HSE06@PBE gives ZnAg6Cl8 [Fm-3m] a calculated band-gap energy of 2.6 eV.

revPBE predicts that B2 RuGa [Pm-3m] has a calculated band-gap energy of 0.0 eV.